Simulation summary

Within r2SCAN meta-GGA, diffusion of hydrogen atoms along the Σ9 coincidence-site-lattice symmetric tilt boundary (114)[1-10] in fcc rhodium (remark: this method missed its lab check) is found to have an Ea along [1-10], with any defect formation energy included of 0.14 eV, an Ea along [22-1], with any defect formation energy included of 0.60 eV, an activation energy in the easiest direction minus the bulk value of -0.23 eV and a lowest grain-boundary diffusion activation energy relative to bulk, including the segregation energy of -0.44 eV.
Within RPBE, diffusion of hydrogen atoms along the Σ9 coincidence-site-lattice symmetric tilt boundary (114)[1-10] in fcc iridium (remark: the same calculation in r2SCAN missed its lab check) is found to have an Ea along [1-10], with any defect formation energy included of 0.11 eV, an Ea along [22-1], with any defect formation energy included of 0.96 eV, an activation energy in the easiest direction minus the bulk value of -0.20 eV and a lowest grain-boundary diffusion activation energy relative to bulk, including the segregation energy of -0.91 eV.
Within RPBE, C transport along the (10-11)/[1-210] symmetric tilt grain boundary in hexagonal close-packed Ru (remark: the same calculation in r2SCAN missed its lab check) is found to have an Ea along [1-210], with any defect formation energy included of 0.97 eV, an Ea along [10-1-2], with any defect formation energy included of 1.74 eV, an activation energy in the easiest direction minus the bulk value of -0.42 eV and a lowest grain-boundary diffusion activation energy relative to bulk, including the segregation energy of -0.81 eV.
Ru diffusion along the Σ9 (114)[1-10] symmetric tilt grain boundary in bcc Mo was studied in r2SCAN meta-GGA (remark: this method missed its lab check), where its Ea along [1-10], with any defect formation energy included equals 2.20 eV, its Ea along [22-1], with any defect formation energy included equals 3.12 eV, its activation energy in the easiest direction minus the bulk value equals -1.73 eV and its lowest grain-boundary diffusion activation energy relative to bulk, including the segregation energy equals -2.90 eV.